DFT results

* La₂Cd₇Sn₂Bi₉ (space group #8), no spin: DFT-r2SCAN density ρ 7.72 g/cm3, cohesion energy 2.30 eV/atom, DOS at the Fermi level 0.395 per eV per atom